Calculated properties

DFT (r2SCAN) gives tetragonal Cr1 O6 Ta1 Ti1 [P4_2nm] (start: r²SCAN) a starting DFT (r2SCAN) gap for G0W0 of 1.81 eV.
DFT (r2SCAN) predicts that trigonal As2 Co1 O6 [P-31m] (start: r²SCAN) has a starting DFT (r2SCAN) gap for G0W0 of 1.88 eV.